Simulation summary

AsAt3 [R-3, rhombohedral] by r2SCAN+D3(BJ) => cell volume per atom 39.9 Å^3/atom